Simulation summary

| Compound | Space group | Theory | Result |
|---|---|---|---|
| monoclinic Ag$_2$BaSSiTe$_3$ | No. 8 | r2SCAN+rVV10 | average volume of silver atoms by Bader partitioning 24.2 Å^3; average volume of barium atoms by Bader partitioning 28.6 Å^3; average volume of silicon atoms by Bader partitioning 12.3 Å^3; average volume of tellurium atoms by Bader partitioning 38.8 Å^3; average volume of sulfur atoms by Bader partitioning 29.9 Å^3 |
| Zr5TaRh6 | C2/m | r2SCAN | average volume of zirconium atoms by Bader partitioning 13.8 Å^3; average volume of tantalum atoms by Bader partitioning 13.3 Å^3; average volume of rhodium atoms by Bader partitioning 21.9 Å^3 |
| orthorhombic B$_2$Ge$_2$O$_8$Sr | No. 62 | r2SCAN | average volume of strontium atoms by Bader partitioning 17.2 Å^3; average volume of germanium atoms by Bader partitioning 7.8 Å^3; average volume of boron atoms by Bader partitioning 1.2 Å^3; average volume of oxygen atoms by Bader partitioning 14.8 Å^3 |
| tetragonal Ag$_3$Pd$_4$Te | No. 139 | r2SCAN | average volume of palladium atoms by Bader partitioning 16.6 Å^3; average volume of silver atoms by Bader partitioning 16.0 Å^3; average volume of tellurium atoms by Bader partitioning 19.4 Å^3 |
| monoclinic I$_3$La$_2$O | No. 12 | r2SCAN+rVV10 | average volume of lanthanum atoms by Bader partitioning 23.2 Å^3; average volume of oxygen atoms by Bader partitioning 15.1 Å^3; average volume of iodine atoms by Bader partitioning 46.2 Å^3 |
| triclinic ordered VBr$_{2.5}$Cl$_{0.5}$ | No. 1 | r2SCAN+U+rVV10 | average volume of vanadium atoms by Bader partitioning 9.9 Å^3; average volume of bromine atoms by Bader partitioning 34.4 Å^3; average volume of chlorine atoms by Bader partitioning 29.9 Å^3 |
| Nb3Ni | Cmmm | r2SCAN | average volume of niobium atoms by Bader partitioning 16.7 Å^3; average volume of nickel atoms by Bader partitioning 14.2 Å^3 |
| orthorhombic CuGa$_6$Rh | No. 65 | r2SCAN | average volume of rhodium atoms by Bader partitioning 18.4 Å^3; average volume of copper atoms by Bader partitioning 13.1 Å^3; average volume of gallium atoms by Bader partitioning 17.4 Å^3 |
| orthorhombic Au$_4$Mg$_3$Zn$_4$ | No. 71 | r2SCAN | average volume of magnesium atoms by Bader partitioning 6.1 Å^3; average volume of gold atoms by Bader partitioning 27.8 Å^3; average volume of zinc atoms by Bader partitioning 16.1 Å^3 |
| cubic Co$_2$InTi | No. 225 | r2SCAN | average volume of cobalt atoms by Bader partitioning 14.7 Å^3; average volume of titanium atoms by Bader partitioning 10.1 Å^3; average volume of indium atoms by Bader partitioning 16.5 Å^3 |
| trigonal FrO$_8$S$_2$V | No. 147 | r2SCAN+U | average volume of francium atoms by Bader partitioning 40.9 Å^3; average volume of vanadium atoms by Bader partitioning 8.0 Å^3; average volume of sulfur atoms by Bader partitioning 3.5 Å^3; average volume of oxygen atoms by Bader partitioning 15.7 Å^3 |
| Nb2Cr2C3 | C2/m | r2SCAN | average volume of niobium atoms by Bader partitioning 12.9 Å^3; average volume of chromium atoms by Bader partitioning 9.9 Å^3; average volume of carbon atoms by Bader partitioning 10.8 Å^3 |
| orthorhombic BaGe$_3$Pt$_5$ | No. 63 | r2SCAN | average volume of barium atoms by Bader partitioning 25.1 Å^3; average volume of platinum atoms by Bader partitioning 20.4 Å^3; average volume of germanium atoms by Bader partitioning 14.2 Å^3 |
| rhombohedral Ag$_6$AsF$_{12}$ | No. 148 | r2SCAN | average volume of silver atoms by Bader partitioning 20.2 Å^3; average volume of arsenic atoms by Bader partitioning 5.1 Å^3; average volume of fluorine atoms by Bader partitioning 14.0 Å^3 |
| tetragonal CuMgRh$_{14}$ | No. 123 | r2SCAN | average volume of magnesium atoms by Bader partitioning 4.8 Å^3; average volume of rhodium atoms by Bader partitioning 14.6 Å^3; average volume of copper atoms by Bader partitioning 10.7 Å^3 |
| orthorhombic Nb$_2$Si | No. 62 | r2SCAN | average volume of niobium atoms by Bader partitioning 15.7 Å^3; average volume of silicon atoms by Bader partitioning 18.2 Å^3 |
| InGa3Sn2 | Cmcm | r2SCAN | average volume of indium atoms by Bader partitioning 25.6 Å^3; average volume of gallium atoms by Bader partitioning 20.6 Å^3; average volume of tin atoms by Bader partitioning 27.8 Å^3 |
| Ta4Nb3Mo4 | C2/m | r2SCAN | average volume of tantalum atoms by Bader partitioning 16.9 Å^3; average volume of niobium atoms by Bader partitioning 15.8 Å^3; average volume of molybdenum atoms by Bader partitioning 18.2 Å^3 |
| Fe4AuAl5 | P4/mmm | r2SCAN | average volume of iron atoms by Bader partitioning 18.0 Å^3; average volume of gold atoms by Bader partitioning 23.3 Å^3; average volume of aluminum atoms by Bader partitioning 6.9 Å^3 |
| monoclinic GaPdSc$_4$ | No. 8 | r2SCAN | average volume of scandium atoms by Bader partitioning 16.5 Å^3; average volume of palladium atoms by Bader partitioning 31.1 Å^3; average volume of gallium atoms by Bader partitioning 29.9 Å^3 |
| Mg2Zn5Ga4 | Immm | r2SCAN | average volume of magnesium atoms by Bader partitioning 8.0 Å^3; average volume of zinc atoms by Bader partitioning 19.0 Å^3; average volume of gallium atoms by Bader partitioning 20.6 Å^3 |
| tetragonal Ba$_3$HfS$_5$ | No. 140 | r2SCAN+rVV10 | average volume of barium atoms by Bader partitioning 26.6 Å^3; average volume of hafnium atoms by Bader partitioning 14.2 Å^3; average volume of sulfur atoms by Bader partitioning 32.2 Å^3 |
| monoclinic Ce$_2$Cs$_3$ScTe$_6$ | No. 12 | r2SCAN+rVV10 | average volume of cesium atoms by Bader partitioning 40.4 Å^3; average volume of cerium atoms by Bader partitioning 23.1 Å^3; average volume of scandium atoms by Bader partitioning 12.5 Å^3; average volume of tellurium atoms by Bader partitioning 49.8 Å^3 |
| rhombohedral AgBa$_2$ClO$_2$ | No. 166 | r2SCAN+rVV10 | average volume of silver atoms by Bader partitioning 31.8 Å^3; average volume of barium atoms by Bader partitioning 26.9 Å^3; average volume of oxygen atoms by Bader partitioning 17.2 Å^3; average volume of chlorine atoms by Bader partitioning 33.4 Å^3 |